optB88-vdW//rev-vdW-DF2 predicts that the elementary step *AlBr → *Al + *Br on W(110) (remark: the same calculation in rev-vdW-DF2 missed its lab check; an earlier saddle may be higher) has an activation barrier from the adsorbed reactant of 0.28 eV and an energy of the transition state relative to the gas-phase reactant of -2.50 eV.
B2GP-PLYP-D3(BJ)//ωB97X-D3(BJ) gives the gas-phase dissociative electron attachment e⁻ + BCl(NEt2) → B(NEt2) + Cl⁻ (remark: not checked against measurements) a thermochemical threshold energy at 0 K of 0.28 eV.
r2SCAN+rVV10 gives a slab model of the orthorhombic Pca21 Hf0.5Zr0.5O2 (111) surface (free-standing, 6 cation layers) (P ∥ c, alternating Hf/Zr planes, 1×2 cell, 2 OH⁻ (+ face) and 2 H⁺ (− face) adsorbed per 91 Å²) (remark: not checked against measurements; sensitive to the arrangement of H; the k-mesh can miss a band edge) an electron affinity (from the bulk band edge, polarization's positive face) of 2.48 eV and an electron affinity (from the bulk band edge, polarization's negative face) of 1.83 eV.
RPBE//rev-vdW-DF2 predicts that Ru(CO)4(ads) → Ru(CO)3(ads) + CO(ads) on Ru(0001) (remark: this method puts whole depositions too far uphill) has a reaction energy (each species adsorbed separately) of -0.72 eV.
PBEsol on HSE06 geometries gives the (Sn_In + Zn_Ga) complex in InGaZnO4 [P2/m] (Ga and Zn ordered in rows, charge +1, spin 1/2, on the In site with 6 O at a mean 2.19 Å, about Cs symmetry, nucleus: O with 1 Zn at 2.00 Å and 3 In at 2.16 to 2.17 Å, 2.89 Å from the atom with the most spin, mean of 2 alike) (remark: not a gapped ground state in this method) an isotropic ¹⁷O hyperfine coupling a of -5.52 MHz, an axial ¹⁷O hyperfine coupling b (A∥ = a + 2b) of -8.56 MHz and a net spin on the atom (in its Voronoi cell) of 0.055 electrons.
HSE06 on r2SCAN geometries predicts that heavily doped InGaZnO4 (R3m) in which 1.4×10²¹ germanium atoms per cm³ replace 11.1% of the zinc atoms (crystalline, Ga and Zn in distinct layers, ordered neutral dopants, lattice constants fixed at pristine r2SCAN values, SOC neglected) (remark: this method missed its lab check) has a calculated change in the band gap on doping (between the host-like band edges) of -0.256 eV.
transition-state theory on ωB97M(2)//PBE0-D3(BJ) predicts that the gas-phase reaction Ti(tBu)(NMe2)3 → TiH(NMe2)3 + Me2C=CH2 (remark: not checked against measurements) has a log10 of the high-pressure rate constant in s⁻¹ (200 °C) of -4.1, a log10 of the high-pressure rate constant in s⁻¹ (300 °C) of -1.1 and a log10 of the high-pressure rate constant in s⁻¹ (400 °C) of 1.0.
ωB97M(2)//PBE0-D3(BJ) gives the gas-phase reaction IrCp(C4H6) → IrCp + butadiene (C4H6: butadiene) (remark: not checked against measurements) a bond dissociation enthalpy at 298 K of 492.3 kJ/mol.
r2SCAN meta-GGA gives wurtzite AlN doped with 8.33% Nd on the cation sites (zero external stress, single Al44Nd4N48 SQS cell, concerted ferroelectric switching via layered hexagonal geometry) (remark: not checked against measurements) a switching barrier of 269.0 meV per formula unit, an energy of the reversed state relative to the start, with the dopants left in place of 1.0 meV per formula unit and a spontaneous polarization (half the charge switched along c) of 127.1 μC/cm².
transition-state theory on RPBE//r2SCAN+rVV10 gives the etch step (*O)3SiF + HF(g) → (*O)2SiF2 + *OH (HF breaking the Si-O back bond) on amorphous SiO2 with a surface concentration of 1.4 free –OH sites/nm² (central Si with r(Si–F) = 1.58 Å and r(Si–O) = 1.62, 1.64, 1.66 Å before reaction, scissile bond 1.66 Å, A_cell = 1.45 nm²) (remark: r2SCAN+rVV10 missed its lab check on barriers; one patch of a glass that a learned potential made; one site of one small amorphous model; the surface is metastable, as it has a lower form) a log10 of the rate of crossing the barrier in s⁻¹ (from the gas at 1 Torr, per free site, 25 °C) of -12.2, a log10 of the rate of crossing the barrier in s⁻¹ (from the gas at 1 Torr, per free site, 250 °C) of -5.9 and a log10 of the rate of crossing the barrier in s⁻¹ (from the gas at 1 Torr, per free site, 600 °C) of -2.5.
HSE06 hybrid DFT gives C on Si's site with added H near the interface of HfO2/SiO2 on Si0.75Ge0.25(001) strained to Si (3.1 Å into the Si0.75Ge0.25 from interface 1, its upper (001) face against SiO2) (remark: one site in one model; not checked against measurements) a passivation reaction energy (negative if exothermic) exchanging atoms with H2 molecules (Fermi level at mid-gap of Si0.75Ge0.25) of 0.17 eV.
harmonic transition-state theory on rev-vdW-DF2 gives BOH(ads) → OH(ads) + B(ads) on the Mo(111) surface (remark: this method missed its lab check on barriers) a log10 of the forward rate constant in s⁻¹ (200 °C) of 6.6, a log10 of the forward rate constant in s⁻¹ (300 °C) of 7.8, a log10 of the forward rate constant in s⁻¹ (400 °C) of 8.6 and a log10 of the backward rate constant in s⁻¹ (300 °C, per site at unit coverages) of 6.6.
harmonic transition-state theory on RPBE//rev-vdW-DF2 predicts that the reaction MoCl2* → MoCl* + Cl* on Mo/N-terminated β-Mo2N(001) has a log10 of the forward rate constant in s⁻¹ (200 °C) of 5.3, a log10 of the forward rate constant in s⁻¹ (300 °C) of 6.6, a log10 of the forward rate constant in s⁻¹ (400 °C) of 7.6 and a log10 of the backward rate constant in s⁻¹ (300 °C, per site at unit coverages) of 7.1.
LAK + Boltzmann transport gives Al-terminated D023 Al3Zr(110) with a flat, clean surface (primitive surface cell) (remark: the same calculation in r2SCAN missed its lab check on pure metals) a diffuseness 1 - p of electron scattering (share of drift momentum lost, 0 if specular) of 0.348, an added resistivity times thickness per surface of a thick film (averaged over current directions) of 17.21 μΩ cm nm, an added resistivity times thickness per surface of a thick film (current along [1-10]) of 13.32 μΩ cm nm, an added resistivity times thickness per surface of a thick film (current along [001]) of 21.28 μΩ cm nm, a diffuseness 1 - p of electron scattering (share of drift momentum lost, 0 if specular) (before relaxation) of 0.491 and an added resistivity times thickness per surface of a thick film (if it were fully diffuse) of 49.38 μΩ cm nm.
scalar-relativistic LDA predicts that the Mg–Si pair (neutral atoms, isolated) (lowest state found, referenced to the free atoms) (remark: not checked against measurements) has an interaction energy (0.35 Å apart) of 1104.3 eV, an interaction energy (0.4 Å apart) of 805.6 eV, an interaction energy (0.45 Å apart) of 614.1 eV, an interaction energy (0.5 Å apart) of 485.2 eV, an interaction energy (0.6 Å apart) of 285.0 eV and an interaction energy (0.7 Å apart) of 166.6 eV.
PBEsol on rescaled r2SCAN geometries gives a free-standing [110] NW (diameter 0.63 nm) of Ir [Fm-3m] (periodic cell of 6 atoms, current parallel to the wire, at 300 K) (remark: not checked against measurements; the relaxation wasn't fully converged; functionals differ widely on its moments) a ballistic conductance (Fermi level shifted by -0.2 eV) of 9.78 G₀, a ballistic conductance (Fermi level shifted by -0.1 eV) of 10.0 G₀, a ballistic conductance (Fermi level shifted by +0.1 eV) of 7.34 G₀ and a ballistic conductance (Fermi level shifted by +0.2 eV) of 6.82 G₀.
rev-vdW-DF2 predicts that Rh_2 cluster on 1L-MoSe2 (non-reacted adsorption configuration) (remark: the same calculation in r2SCAN+rVV10 missed its lab check; rests on an intact structure that is metastable against reacting with the surface) has an energy of the heaped or upright form less the flat-lying form of 1.26 eV.
PBEsol on HSE06 geometries predicts that the (F_C + V_Si) complex in 4H-SiC (4H polytype, charge -2, spin 1/2, on the hexagonal site of Si and the quasi-cubic site of C, about C1 symmetry, nucleus: Si with 4 C at 1.83 to 1.92 Å, 1.83 Å from the atom with the most spin) has a net spin on the atom (in its Voronoi cell) of 0.014 electrons.
r2SCAN on r2SCAN+rVV10 geometries gives a Cl atom (bonded to Hf; one of 4 alike) of intact adsorbed HfCl4 on amorphous Si3N4 with areal densities of 4.3 × 10¹⁴ NH2/cm² and 4.3 × 10¹⁴ NH/cm² (adsorption density 0.86 nm⁻²) (remark: one small patch, and a learned potential made the glass; the surface is metastable, as it has a lower form) a Bader charge of Cl (ground state) of -0.68 e, a Bader charge of Cl (with the core hole, counting its charge) of 0.03 e, an adsorbate's gain of Bader electrons with the core hole (which overstates the charge transfer) of 0.15 and a range of the initial-state Cl 2p3/2 shifts over the like atoms (highest less lowest) of 0.18 eV.
r2SCAN meta-GGA gives W substituting for Ir at the Σ3 (112)[1-10] symmetric tilt grain boundary in CsCl-type IrAl (one solute atom per 0.88 nm²) (remark: not checked against measurements) a segregation energy from a substitutional site in bulk IrAl (negative if bound) (most stable site) of -0.25 eV.
TASK on r2SCAN+rVV10 geometries predicts that a shorted capacitor of polar (Pca21) Hf0.5Zr0.5O2 (001) between W(110) electrodes (10 cation planes thick, ordered alloy, bcc W strained to fit the film, abrupt single-domain model, polarization counted from cubic fluorite) (remark: the same calculation in r2SCAN+rVV10 missed its lab check; includes any change in the interface's bonding) has a change in the electron barrier on polarization switching (pointing away from the electrode minus toward it) of -0.42 eV.
RPBE//r2SCAN+rVV10 predicts that the reaction SiMe3(NMe2) → SiMe3* + NMe2* (dissociative adsorption) on clean buckled-dimer Si(100)-p(2×2) (lateral cell area of 1.18 nm²) (remark: not checked against measurements) has an adsorption energy before reaction (negative if bound) of -0.19 eV and a reaction energy (from the separated reactants to the product) of -1.23 eV.
transition-state theory on rev-vdW-DF2//r2SCAN+rVV10 gives MoO2Cl2 adsorbed on a full inhibitor layer of acetic acid (bound by AcOH + OH* → C2H3O2* + H2O; 3.4 per nm²), less one molecule per cell, on a-WO3 with 4.1 OH/nm² (W native oxide model) (slab cell with a surface area of 1.46 nm²) (remark: not checked against measurements; one patch of a glass that a learned potential made; with estimated vibrations) a Arrhenius activation energy of molecular desorption (400 °C) of 0.60 eV, a log10 of the rate constant of molecular desorption in s⁻¹ (250 °C) of 11.6 and a log10 of the rate constant of molecular desorption in s⁻¹ (400 °C) of 12.9.
DFT (PBEsol) predicts that gallium interstitial migration in theta-Al2O3 (path: the lowest for long-range travel along one line, charge +1) (remark: a rival form or path lies close; not checked against measurements) has a migration volume (positive if pressure raises the barrier) of -1.3 Å³, a slope of the migration barrier with tensile biaxial strain in the (001) plane of -66 meV/% and a slope of the migration barrier with tensile strain under uniaxial stress along [100] of 19 meV/%.
TASK on r2SCAN geometries predicts that the I1-type BSF on (0001) in ZnO [P6_3mc] (2% in-plane biaxial tension (strain), periodic images 48 Å apart) (remark: not checked against measurements) has a calculated band gap without the fault of 2.267 eV.
r2SCAN-D4/SMD//B3LYP-D4 gives Si-Sn bond oxidation in an aqueous medium with HO2⁻ as the oxidant (SiGeSn represented by a SiH2(OH)-SnH3 cluster) (extra explicit H2O: 3, etchant: 1 mol/L, reaction type: multistep oxidation) (remark: this method missed its lab check) a Gibbs energy of the product complex relative to the separated reactants (25 °C) of -454.2 kJ/mol.
scalar-relativistic r2SCAN gives the S–Zn pair (neutral atoms, isolated) (lowest state identified, spin-unrestricted SCF) a net number of unpaired spins (0.2 Å apart) of 2, a net number of unpaired spins (0.25 Å apart) of 2, a net number of unpaired spins (0.3 Å apart) of 2, a net number of unpaired spins (0.35 Å apart) of 2, a net number of unpaired spins (0.4 Å apart) of 2 and a net number of unpaired spins (0.45 Å apart) of 2.
r2SCAN meta-GGA predicts that AlN constrained to the flat-layered hexagonal structure and containing 6.25% Zn on a cation basis plus compensating V_N on 2.08% of the N sublattice (stress-free, Al45Zn3N47 SQS supercell, one configuration) (remark: not checked against measurements) has an energy relative to the wurtzite phase of 197.1 meV per formula unit.
r2SCAN meta-GGA gives an O atom (bonded to 1 In and 2 Ga; 2.69 Å from the defect) at interstitial H (charge -1; as a hydroxyl; nearest metals Ga at 2.3 Å, Zn at 2.3 Å, In at 2.6 Å, Ga at 2.8 Å and Ga at 3.0 Å) in amorphous In-Ga-Zn oxide (In:Ga:Zn = 1:2:1) (remark: such values missed their lab check; a learned potential made the glass; it may ionize in a larger cell; metals trap two of the electrons, and in HSE06 such forms are almost never as stable as charge +1) a quadrupole coupling C_Q of ¹⁷O of 4.13 MHz and a field-gradient asymmetry η of 0.73.
PBE0-D3(BJ) gives gaseous Hf(allyl)(NMe2)3 a shortest Hf-C distance (centre to ligand) of 2.325 Å, a longest Hf-C distance (centre to ligand) of 2.699 Å, a shortest Hf-N distance (centre to ligand) of 2.019 Å, a longest Hf-N distance (centre to ligand) of 2.038 Å, an intrinsic atomic orbital charge on the central Hf of 1.34 e and a Bader charge on the central Hf of 2.38 e.
RPBE on r2SCAN+rVV10 geometries predicts that single Sn atom on unsupported 1H-phase MoS2 monolayer with a Mo vacancy and three of the S atoms bonded to it also missing, cut from the upper face (remark: the same calculation in r2SCAN+rVV10 missed its lab check) has a binding energy (at its deepest site, against the free atom, positive if bound) of 2.58 eV, an energy relative to the free atom (at the transition state for passing through) of -1.72 eV, an energy relative to an adatom on the pristine sheet (at its deepest site) of -1.95 eV and an energy relative to an adatom on the pristine sheet (at the transition state for passing through) of -1.09 eV.
PBE0-D3(BJ)//ωB97X-D3(BJ) predicts that AsH2⁻ formation by electron attachment to gas-phase AsH2Br with loss of a neutral bromine atom (remark: not checked against measurements) has a thermochemical threshold energy at 0 K of 1.48 eV.